DFT results

Task: estimate the r2SCAN result for the (110) facet of cubic Pd2AuBi (No. 225) (7.0 Å thick film).
Answer: calculated energy band gap 0.00 eV

Task: estimate the r2SCAN+SOC result for the (0001) facet of hexagonal Au2Sb (No. 194) (8.6 Å thick film).
Answer: near-Fermi-level density of states (DOS, window half-width ≈ 0.2 eV) 0.356 states/eV per atom

Task: estimate the HSE06 result for a 2D slab of rhombohedral CoPt3Se8 (No. 166) (1 layer thick).
Answer: calculated energy band gap 0.00 eV

Q: What does HSEsol give for the (100) facet of monoclinic AuZn5 (No. 11) (7.7 Å thick film)?
A: The workfunction is 4.35 eV.

Task: estimate the r2SCAN result for tetragonal Hf5Te4 (No. 87).
Answer: near-Fermi-level density of states (DOS, window half-width ≈ 0.2 eV) 0.556 states/eV per atom

Experiment gives undoped Ga2.5As1.5Se1.5 (alloy, sphalerite, F-43m) a band gap of 1.6 eV (conductivity and Hall vs temperature).
Task: estimate the r2SCAN result for Te substituting for As (site 1 of 2) in Ga5As3Se3 (Pmm2) (1 in 12).
Answer: calculated largest gap near E_F 0.764 eV and calculated electronic gap between occupied and empty levels 0.000 eV

Task: estimate the MACE-MPA-0 (machine-learned potential) result for the (11-20) surface of Sc4IrCoNi2 (R-3m) (6.6 Å film).
Answer: surface energy σ 1.39 J/m^2

Q: What does HSE06 give for the (100) facet of tetragonal PdGaAl (No. 107) (8.3 Å thick film) (remark: doubtful: it includes the strain energy of another functional's geometry)?
A: The surface energy σ is 1.10 J/m^2.

Q: What does PET-OMAD-S (machine-learned potential) give for Hf6In2N (P-3m1) (remark: without LO-TO splitting)?
A: The highest optical phonon frequency at Γ is 521 cm-1.

Q: What does optPBE-vdW give for Ge replacing Al (site 3 of 3) in rhombohedral Au8Al3 (No. 167) (1/12 substitution) (remark: doubtful: it includes the strain energy of another functional's geometry)?
A: The ΔE_sub is 1.40 eV.

Q: What does PBEsol give for the (100) facet of orthorhombic BaGa2Si2 (No. 63) (4.3 Å thick film)?
A: The workfunction is 3.58 eV.

Task: estimate the r2SCAN+D3(BJ) result for NbSn2Te3SSe2 (Cm).
Answer: near-Fermi-level density of states (DOS, window half-width ≈ 0.4 eV) 0.318 states/eV per atom and mixing energy relative to NbSn2S4Se2 and NbSn2Te4Se2 in the C2/m structure -13.74 meV atom⁻¹